Simulation summary

PET-OMat-S (machine-learned potential) run on Ba3FeBi2O9 (space group P-3m1) finished: lowest optical phonon at the zone centre (negative if imaginary) = 56.01 cm⁻¹
TPSSh run on MgZn4Se5 (space group I-4m2) finished: calculated band gap = 2.30 eV
DFT (PBEsol) run on Hf3TiRh2 (space group P4mm) finished: density of states within about 0.2 eV of the Fermi level = 0.705 states/eV per atom, shear modulus (Hill average) = 67.29 GPa, Young's modulus (Hill average) = 177.4 GPa, elastic constant C11 = 240.6 GPa, elastic constant C12 = 129.6 GPa, elastic constant C13 = 128.7 GPa
N12 run on Li2AlCoO4 (space group P2/m) finished: energy of formation = -2.10 eV per atom
DFT (PBEsol) run on BaPtAl3 (space group I4mm), with the lattice vectors of BaPtSi3 finished: density of states within about 0.2 eV of the Fermi level = 0.620 states/eV per atom
DFT (PBEsol) run on Mg2NiAg (space group P4/mmm) finished: energy of formation = -0.17 eV per atom
DFT (PBEsol) run on Bi2O2Te (space group I4/mmm), +1% uniaxial strain along [001] finished: density of states within about 0.2 eV of the Fermi level = 0.063 states/eV per atom, energy relative to the unstrained cell = 0.507 meV/atom, uniaxial stress, positive in tension = 0.787 GPa
r2SCAN meta-GGA run on Cd2MgSe3 (space group Imm2) (remark: without LO-TO splitting) finished: top optical phonon = 279 cm⁻¹
DFT-LDA run on Co3PtN (space group Pm-3m), under biaxial strain of -1% in the (001) plane finished: density of states within about 0.2 eV of the Fermi level = 1.056 states/eV per atom, spin polarisation near the Fermi level = -66.70 %, largest spin moment on one atom = 1.478 μB
SevenNet-0 (machine-learned potential) run on Sn2PbSi5 (space group P-42m) finished: energy of formation = 0.29 eV per atom
HSE06 hybrid DFT run on Mg2Zr3O8 (space group C2/m) (remark: without LO-TO splitting) finished: top optical phonon = 675 cm⁻¹
r2SCAN+rVV10 run on Hf2SnPtSe8 (space group P2/m), -2.4% [100] uniaxial strain finished: volume = 24.6 Å³ per atom